According to PBEsol+DMFT, Mn2Ge (P63/mmc) (-1% uniaxial strain along [0001]) has a largest local d moment surviving at long times in the paramagnet of 2.632 μB and a max. instantaneous d moment of 3.016 μB.
At the PBEsol+DMFT level, Au2CrNi (I-4m2, #119) (ε_[110] = -2.4%, uniaxial) shows a largest local d moment surviving at long times in the paramagnet of 4.099 μB and a max. instantaneous d moment of 4.223 μB.
At the PBEsol+DMFT level, RhCo6Pt (P-6m2) shows a largest local d moment surviving at long times in the paramagnet of 0.820 μB, a max. instantaneous d moment of 1.648 μB and a quasiparticle mass enhancement of 2.103.
At the PBEsol+DMFT level, B2 InRh shows a largest local d moment surviving at long times in the paramagnet of 0.084 μB, a max. instantaneous d moment of 1.143 μB and a quasiparticle mass enhancement of 1.139.